DFT results

| compound | symmetry | functional | net magnetic moment [μB per atom] | experiment |
|---|---|---|---|---|
| BiFeO3 | Pcca | HSE06 | 0.0 | BiFeO3 (perovskite): saturation moment per atom = 0.01 μB (in a saturating field, 5 K, weak ferromagnetism of canted antiferromagnet, epitaxial film, SQUID magnetometry) |
| AuAl31Sn16Te16 | P2, monoclinic | HSEsol | 0.0 | - |
| Bi2GaZrVO9 | Cm, monoclinic | r2SCAN+rVV10 | 0.0 | - |
| CuVO3 | P-1, triclinic | r2SCAN+U | 0.0 | - |